First-principles data

Formula, Symmetry, System, Functional, Remark, Empty surface state depth below EC [eV], Mean tensile surface stress (τ11 + τ22)/2 [N/m]
CoSO4, Cmcm, "(001) surface, ending in half a plane of Co over O", r2SCAN+U, -, 0.80, -0.3
hexagonal LiTaO2, P63/mmc, "(0001) surface plane, a half layer of Li termination above O", r2SCAN, "The ionisation energy lies outside the usual range, so it may be wrong", 1.77, -1.1
monoclinic K3NpO4(OH)2·2H2O, P21/c, "(0 0 1) surface plane, O2H termination above H", r2SCAN, -, 0.15, 0.2
Bi3InSn2Se8, C2/m, "(100) surface, ending in Sn over 2 Se", r2SCAN+rVV10, -, 0.27, 0.4
monoclinic SnB2S4, P21/c, "(1 1 0) surface plane, SnB termination above SnS", r2SCAN, -, 0.15, 0.5
monoclinic MgMnSi2O6, C2/c, "(0 0 1) surface plane, O termination above O and SiO", r2SCAN+U, -, 0.64, 3.0
orthorhombic TlTaS3, Pnma, "(1 0 1) surface plane, Tl (out of TlS2) termination above S, Tl, 2 S (out of TlS2) and Ta", r2SCAN, -, 0.35, 0.0
rhombohedral YAg3Te3, R-3, "(2-1-16) surface plane, Ag2Te2 termination above AgTe", r2SCAN+rVV10, -, 0.14, -0.1
Sr4RhTaO8, Cmmm, "(110) surface, ending in half a plane of Rh over Sr", r2SCAN, -, 1.86, 0.1
Ba3P3N7, P2/c, "(001) surface, ending in Ba over PN", r2SCAN, -, 0.72, 1.3
L-Mg2NF, -, "(1 0 0) surface plane, Mg2NF termination above Mg2NF", r2SCAN, -, 0.53, 3.0
monoclinic C6H8MnO4, C2/c, "(3 1 -1) surface plane, H (out of HCO) termination above O (out of H2O), H, H (out of HC), C (out of HC), 2 H (out of H2O), C, H, CO (out of HCO) and MnHC2", r2SCAN+rVV10, -, 0.12, 0.7
triclinic Dy2Co(SO4)2(TeO3)2, P-1, "(0 0 1) surface plane, a half layer of Co termination above O", r2SCAN+U, 4f levels left out, 0.97, -0.1
orthorhombic V2SiO4, Pnma, "(0 1 0) surface plane, a half layer of V termination above O", r2SCAN+U, -, 1.33, 1.9
monoclinic Hf3N4, C2/m, "(1 0 0) surface plane, a half layer of Hf termination above N", r2SCAN, -, 0.28, -1.1
cubic antiperovskite Na3OCl, -, "(1 1 0) surface plane, a half layer of Na termination above NaOCl", r2SCAN, -, 0.45, 0.2
cubic LaCrO3, Pm-3m, "(1 1 0) surface plane, a half layer of O termination above LaCrO", r2SCAN+U, -, 0.22, 1.1
monoclinic Ba2Cd(BO3)2, C2/m, "(1 1 -2) surface plane, O termination above O and Ba", r2SCAN, -, 0.20, 0.7
tetragonal BeGeAs2, I-42d, "(1 0 1) surface plane, a half layer of As termination above Be", r2SCAN, -, 0.34, 2.7
wurtzite GaN, -, "(11-20) surface plane, GaN termination above GaN", r2SCAN, -, 0.12, -0.8
rhombohedral Ca2Pt3O8, R-3m, "(20-25) surface plane, Ca termination above O", r2SCAN, -, 1.27, 0.6
orthorhombic ZnBe2S3, Fdd2, "(0 1 0) surface plane, ZnBeS2 termination above S", r2SCAN, -, 0.12, 0.2
trigonal CaCd2P2, P-3m1, "(10-10) surface plane, a half layer of Ca termination above CdP", r2SCAN, -, 0.16, -0.3
trigonal LaSc(PO4)2, P-3m1, "(0001) surface plane, a half layer of LaO2 termination above P", r2SCAN, -, 0.65, -0.8
MnAl2O4 spinel, -, "(1 1 0) surface plane, a half layer of Al termination above O", r2SCAN+U, -, 1.15, 1.4
α-NaSbS2, -, "(0 0 1) surface plane, NaSbS2 termination above NaSbS2", r2SCAN, -, 0.34, 0.5
orthorhombic LaCrSe3, Pnma, "(1 0 0) surface plane, Se termination above La", r2SCAN, -, 0.14, 0.8
monoclinic HfV2O6, C2/m, "(0 0 1) surface plane, O termination above V", r2SCAN+U, -, 0.24, 2.0
orthorhombic Ba5Si2N6, P212121, "(0 1 0) surface plane, Ba termination above Ba, N and N", r2SCAN, "The ionisation energy lies outside the usual range, so it may be wrong", 1.68, 1.1
Sr3AlN3, P21/c, "(001) surface, ending in Sr over N", r2SCAN, -, 1.54, 2.4
tetragonal Sr2CaBN3, P4/mmm, "(1 1 0) surface plane, Sr2CaBN3 termination above Sr2CaBN3", r2SCAN, -, 0.21, 1.5
tetragonal Sr2Cu2CoO2S2, I4/mmm, "(1 0 3) surface plane, a half layer of OS2 termination above Cu", r2SCAN, -, 0.31, 0.4